DFT results

| crystal | system | theory | remark | result |
|---|---|---|---|---|
| Si at the Σ5 (310)[001] symmetric tilt grain boundary in fcc Ir | 1.07 at/nm² of solute | DFT (PBEsol) | the same calculation in r2SCAN missed its lab check | lowest segregation energy E_seg,min with respect to the most stable solute site in bulk Ir (negative if bound) -0.86 eV |
| Co substituting for Si at the coincidence interface of B20 CoSi(001) with bcc Ta(110) | most stable site, one antisite atom per 1.15 nm², matched at 6:15 surface cells, rotated by 1°, Ta strained by 2.7% and -3.2% | r2SCAN meta-GGA | an idealized interface, with no sites tried inside the Ta; a lower structure may exist; the host has moments that may be an artifact; the interface was relaxed in a higher electronic state | minimum Co-Ta separation at the Co antisite 2.38 Å; shortest Co-Co bond length at the antisite atom 2.38 Å; minimum Co-Si separation at the Co antisite 2.42 Å; AIM charge of the Co antisite -0.32 e; Co-antisite magnetic moment (Hirshfeld) 1.37 μ_B; Voronoi polyhedron volume, Co antisite 12.1 Å3 |